DFT results

Si replacing Ge in tetragonal BaIrGe (space group No. 129) (1 in 16) was studied in DFT (PBEsol), where its substitution energy E_sub equals -0.49 eV.
Within DFT-LDA, the (10-10) surface of Y3Pt2AgIn3 (space group P-62m) (6.7 Å film) is found to have a density of electronic states g(E) within roughly 0.2 eV on either side of the Fermi level of 0.886 states/eV per atom.
trigonal Mg₆Pt₂Ag (space group No. 164) was studied in DFT (PBEsol), where its theoretical VBM–CBM gap equals 0.00 eV.
Within MS0, the (010) surface of Ti5Nb (space group Amm2) (9.8 Å film) is found to have a density of electronic states g(E) within roughly 0.2 eV on either side of the Fermi level of 1.246 states/eV per atom.
Within HSE06 hybrid DFT, Zn replacing Si (9-fold site) in rhombohedral ScRh₃Si₇ (space group No. 167) (1 in 28) is found to have a substitution energy E_sub of 0.37 eV.
Ga replacing Al in hexagonal TiW₂AlC₂ (space group No. 194) (1 in 8) was studied in r2SCAN meta-GGA, where its a-axis lattice constant equals 2.983 Å, its c-axis lattice parameter equals 18.84 Å, its ⟨dNN⟩ (dopant site, 12-fold coordination) equals 2.880 Å and its atomic volume change ΔΩ/Ω0 equals -0.055 %.
Fe replacing Ni (site 2 of 3) in hexagonal WNi₇ (space group No. 187) (1 in 21) was studied in DFT (PBEsol), where its density of electronic states g(E) within roughly 0.4 eV on either side of the Fermi level equals 1.239 states/eV per atom, its spin polarisation of the electronic states near the Fermi level equals -11.68 %, its total magnetic moment per cell equals 3.129 μ_B and its highest spin moment of any atom equals 1.986 μ_B.
tetragonal MgHfZn (space group No. 129) was studied in HSE06 hybrid DFT, where its theoretical VBM–CBM gap equals 0.00 eV.
Within HSE12s, rhombohedral Ti₂VMoC₄ (space group No. 160) is found to have a density of electronic states g(E) within roughly 0.2 eV on either side of the Fermi level of 0.356 states/eV per atom.
A neutral Cs vacancy in CsRbMg2Sb2 (space group P4mm) (24-atom cell) was studied in DFT-LDA, where its theoretical largest energy gap near the Fermi level equals 1.021 eV and its theoretical energy gap between occupied and unoccupied states equals 0.000 eV.
Within HSE06 hybrid DFT, a neutral vacancy on the In sublattice (6-fold site) in tetragonal MgIn₅Se₈ (space group No. 119) (28-atom cell, from the pure elements) (remark: doubtful: it includes the strain energy of another functional's geometry) is found to have a ΔEf of 2.06 eV.
Within HSE06 hybrid DFT, a neutral Al vacancy (site 1 of 5) in AlN (space group R3m) (70-atom cell, N-rich) is found to have a ΔEf of 6.92 eV.